- AlBN2 [R3m], -0.8% uniaxial strain along [0001]: HSE06+BSE refractive index n at 589 nm with electron-hole interaction 2.267